First-principles data

r²SCAN gives LaYO2(O2) in #11 an average volume per atom of 15.6 Å^3/atom.
r2SCAN+rVV10 gives TaPt3 in #59 a volumetric mass density of 20.60 g/cc, a formation energy ΔEcp relative to the most competing phases of -79 meV/atom, an atomization energy per atom of 7.45 eV/atom and a DOS(EF) of 0.50 per eV per atom.
r2SCAN+rVV10 predicts that BaLa2ZnS5 (102) in #140 has a surface energy per unit area of 0.78 J/m².
the study of a defect (r2SCAN+rVV10, against HSE06's band edges) predicts that Mg_{In} in ZB indium phosphide has a defect formation energy at mid-gap under the most favorable growth conditions of 0.52 eV.
r²SCAN predicts that the (101) surface of HfZr2N2 in C2/m has an electron work function of 2.86 eV.
r²SCAN gives the (10-10) surface of Mg5CdS6 in P31m a surface energy per unit area of 0.60 J/m².
r2SCAN+rVV10 predicts that a neutral Se vacancy in Cd4Te3Se in I-42m has a ΔM_tot per vacancy of 0.00 Bohr magnetons.
r2SCAN+rVV10 predicts that NbCu in Cmcm has a net magnetization of 0.00 Bohr magnetons per atom.
HSE predicts that CuAl31Bi16P16 in #5 has a calculated band-gap energy of 0.42 eV.
the study of doping limits (r2SCAN, against HSE06's band edges) predicts that Na2PtSe2 in #36 has an n-type doping limit below the conduction band minimum of 0.26 eV.
r²SCAN gives Ir2AlGe2 (11-20) in #164 an electron work function of 4.88 eV.
r2SCAN+rVV10 gives SrCa2F6 in I4/mmm a shear modulus of 41 GPa and a modulus of elasticity of 106 GPa.
r²SCAN predicts that Sc5As2Se in #62 has a specific surface energy of the easiest face in its most favourable termination of 0.93 J/m².
r²SCAN predicts that K4Au7Ge2 (10-17) in #166 has an electron work function of 3.17 eV.
DD-RSH-CAM with spin-orbit coupling gives Sr4CaO5 in #87 a calculated Eg^dir − Eg (DD-RSH-CAM) of 0.09 eV.
r²SCAN predicts that HfRh in Pm-3m has a shear modulus of 25 GPa and a modulus of elasticity of 72 GPa.
r²SCAN gives Y2In3 in #127 an average volume per atom of 26.6 Å^3/atom.
Experimentally, La2Sb (I4/mmm) has a density of 6.87 g/cm³ (298 K, X-ray density). r²SCAN predicts that La2Sb in #139 has a volumetric mass density of 6.70 g/cc, a formation energy ΔEcp relative to the most competing phases of -33 meV/atom, an atomization energy per atom of 4.55 eV/atom and a DOS(EF) of 0.89 per eV per atom.
r²SCAN gives Mn3Al5 in I4/mmm a shear modulus of 86 GPa and a modulus of elasticity of 200 GPa.
r²SCAN predicts that CuAu8 in I4/mmm has a bulk modulus K of 155 GPa.
r2SCAN+rVV10 gives SrPtIn6 in #187 a formation enthalpy of -0.28 eV/atom.
r2SCAN+rVV10 predicts that Sr3In8Sn3 in #71 has an elongation of the equilibrium crystal shape of 1.04, a Wulff shape flatness of 1.01, a percentage area of the main crystallographic form in the equilibrium habit of 38 %, an area-averaged γ of the equilibrium crystal shape (ECS) of 0.61 J/m², an energy of formation for a particle 5 nanometres in size of -0.259 eV/atom and a degree of sphericity of the equilibrium crystal habit of 0.95.
r²SCAN gives Ca2Pd12Ge7 in #174 a formation enthalpy of -0.65 eV/atom.
r2SCAN+rVV10 predicts that the (010) surface of AgC4N3 in Ima2 has a surface energy per unit area of 0.16 J/m².
the study of a defect (r2SCAN, against HSE06's band edges) gives Cu_{i} in t-zirconia a defect formation energy at mid-gap under the most favorable growth conditions of 2.88 eV and a formation energy of interstitial Cu at mid-gap, referenced to elemental Cu of 2.88 eV.
an optimally tuned hybrid (PBE-based, with a spin-orbit correction) predicts that Ag2GeO3 (silver metagermanate) in #19 has a calculated difference between the minimum direct gap and the fundamental gap with the optimally tuned hybrid functional of 0.01 eV.
r²SCAN gives V3B4 (015) in #71 a surface energy per unit area of 3.31 J/m².
r²SCAN predicts that LiNdO2 in #14 has a volumetric mass density of 6.15 g/cc and a formation energy ΔEcp relative to the most competing phases of -9 meV/atom.
RPBE gives the (10-10) surface of SrCu2Al3 in P6/mmm a RPBE ΔE_ads(*H) of -0.40 eV, a RPBE adsorption energy of OH of -1.58 eV and a ΔE(*H) − ΔE(*OH) (GGA-RPBE) of 1.18 eV.
r²SCAN gives KTlGeTe5 in #140 a volumetric mass density of 5.80 g/cc, a formation energy ΔEcp relative to the most competing phases of 16 meV/atom and an atomization energy per atom of 2.65 eV/atom.
HSE predicts that BaLaAgTe3 in #63 has a calculated band-gap energy of 1.61 eV.
r²SCAN gives Ba2SrB18 in #123 a calculated band-gap energy of 0.00 eV.